First-principles data

At the r²SCAN+rVV10 level, the palladium aluminum telluride PdAlTe2 [R3m] shows a resistivity times mean free path along worst axis of 51.4 ×10⁻¹⁶ Ω m².
At the r2SCAN meta-GGA level, Sr3Pt3Ga intermetallic [C2/m] shows a resistivity times mean free path along worst axis of 46.9 ×10⁻¹⁶ Ω m².
According to r2SCAN meta-GGA, the potassium calcium fluoride K3CaF6 [P21/c] has a resistivity times mean free path along worst axis of 471 ×10⁻¹⁶ Ω m² and a spin polarisation of current of -100 %.
At the r2SCAN meta-GGA level, KCuMnSe2S [Cmcm] shows a resistivity times mean free path along worst axis of 109 ×10⁻¹⁶ Ω m² and a spin polarisation of current of 69 %.
At the r2SCAN meta-GGA level, the gold silicide Au5Si [Cm] shows a resistivity times mean free path along worst axis of 19.7 ×10⁻¹⁶ Ω m².
At the r2SCAN meta-GGA level, La2AgIn8 intermetallic [P4/mmm] shows a resistivity times mean free path along worst axis of 26.2 ×10⁻¹⁶ Ω m².
At the r2SCAN meta-GGA level, TiRhGa5 intermetallic [P4/mmm] shows a resistivity times mean free path along worst axis of 21.2 ×10⁻¹⁶ Ω m².
According to r2SCAN meta-GGA, the yttrium rhodium palladium germanide Y2RhPd3Ge4 [P-4m2] has a resistivity times mean free path along worst axis of 17.7 ×10⁻¹⁶ Ω m².
At the r2SCAN meta-GGA level, the palladium gold phosphide Pd3AuP8 [R-3] shows a resistivity times mean free path along worst axis of 25.1 ×10⁻¹⁶ Ω m².
According to r2SCAN meta-GGA, LaY2Pt [Cmcm] has a resistivity times mean free path along worst axis of 29.9 ×10⁻¹⁶ Ω m² and a spin polarisation of current of 9 %.
At the r2SCAN meta-GGA level, Ba4Mg3Ag2 intermetallic [C2/m] shows a resistivity times mean free path along worst axis of 49.1 ×10⁻¹⁶ Ω m² and a spin polarisation of current of 2 %.
At the r2SCAN meta-GGA level, Ca2LaRuC4 [C2/m] shows a resistivity times mean free path along worst axis of 47.5 ×10⁻¹⁶ Ω m².
At the r2SCAN meta-GGA level, Zr3Pd3In2Al intermetallic [Amm2] shows a resistivity times mean free path along worst axis of 210 ×10⁻¹⁶ Ω m².
According to r2SCAN meta-GGA, ScTi5Ga3 intermetallic [P63/mcm] has a resistivity times mean free path along worst axis of 44.3 ×10⁻¹⁶ Ω m².
At the r2SCAN meta-GGA level, CrNiPt intermetallic [Imm2] shows a resistivity times mean free path along worst axis of 14.6 ×10⁻¹⁶ Ω m².
According to r2SCAN meta-GGA, SrIrCu2 [R-3m] has a resistivity times mean free path along worst axis of 46.1 ×10⁻¹⁶ Ω m².